{"compound": "YCo4Si", "space_group": "Cmmm", "method": "DFT-r2SCAN", "density [g/cm³]": 7.00, "energy above competing phases [meV/atom]": 81, "cohesive energy [eV/atom]": 4.88, "states at Fermi level [per eV per atom]": 0.63}
{"compound": "Co2Au2Se5", "space_group": "P63/mmc", "method": "r²SCAN+rVV10", "density [g/cm³]": 8.86, "energy above competing phases [meV/atom]": 150, "cohesive energy [eV/atom]": 3.57, "states at Fermi level [per eV per atom]": 0.53}
{"compound": "bismuth sesquioxide", "space_group": "Pnnm", "system": "NM calculation", "method": "DFT-r2SCAN", "density [g/cm³]": 8.07, "cohesive energy [eV/atom]": 3.82, "lab value": "Bi2O3 (P21/c): cohesive energy = 1735.6 kJ/mol (298.15 K, enthalpy of atomisation at 298 K); Bi2O3 (bismite, P21/c): density = 9 g/cm³"}
{"compound": "SrIn2Ge2As2", "space_group": "R-3m", "method": "r²SCAN+rVV10", "density [g/cm³]": 5.47, "energy above competing phases [meV/atom]": 23, "cohesive energy [eV/atom]": 3.61, "states at Fermi level [per eV per atom]": 0.01}
{"compound": "TiRuS3", "space_group": "P6322", "method": "r²SCAN+rVV10", "density [g/cm³]": 4.86, "energy above competing phases [meV/atom]": 150, "cohesive energy [eV/atom]": 5.19, "states at Fermi level [per eV per atom]": 0.48}
{"compound": "BaSrTiF6", "space_group": "P3m1", "method": "r²SCAN+U", "density [g/cm³]": 4.54, "energy above competing phases [meV/atom]": 80}
{"compound": "CaSeO4", "space_group": "P2/c", "method": "DFT-r2SCAN", "density [g/cm³]": 4.25, "energy above competing phases [meV/atom]": 287, "cohesive energy [eV/atom]": 4.19, "lab value": "CaSeO4 (tetragonal, I41/a): density = 3.93 g/cm³"}
{"compound": "CaZnHf2N4", "space_group": "P2/m", "method": "DFT-r2SCAN", "density [g/cm³]": 8.57, "energy above competing phases [meV/atom]": 33, "cohesive energy [eV/atom]": 5.89}
{"compound": "YMo2N5", "space_group": "P4/mmm", "method": "DFT-r2SCAN", "density [g/cm³]": 5.24, "energy above competing phases [meV/atom]": 236, "cohesive energy [eV/atom]": 5.54, "states at Fermi level [per eV per atom]": 0.10}
{"compound": "Sr2As3O9I", "space_group": "P-3", "method": "r²SCAN+rVV10", "density [g/cm³]": 4.71, "energy above competing phases [meV/atom]": 13, "cohesive energy [eV/atom]": 4.66}
{"compound": "InTiF6", "space_group": "P-1", "method": "r²SCAN+U", "density [g/cm³]": 4.06, "energy above competing phases [meV/atom]": 4}
{"compound": "SnMoO5", "space_group": "P-1", "method": "r²SCAN+rVV10", "density [g/cm³]": 5.98, "energy above competing phases [meV/atom]": 50, "cohesive energy [eV/atom]": 5.37}
{"compound": "cesium strontium bromide", "space_group": "Pnma", "method": "DFT-r2SCAN", "density [g/cm³]": 3.72, "energy above competing phases [meV/atom]": -1, "cohesive energy [eV/atom]": 3.59}
{"compound": "Cu8Bi", "space_group": "P21/c", "method": "DFT-r2SCAN", "density [g/cm³]": 9.34, "energy above competing phases [meV/atom]": 21, "cohesive energy [eV/atom]": 3.69, "states at Fermi level [per eV per atom]": 0.29}
{"compound": "PdAgGa2", "space_group": "P4/nmm", "method": "DFT-r2SCAN", "density [g/cm³]": 8.77, "energy above competing phases [meV/atom]": 38, "cohesive energy [eV/atom]": 3.47, "states at Fermi level [per eV per atom]": 0.32}
{"compound": "Sr3ScAs3", "space_group": "Cmcm", "method": "DFT-r2SCAN", "density [g/cm³]": 4.18, "cohesive energy [eV/atom]": 3.97}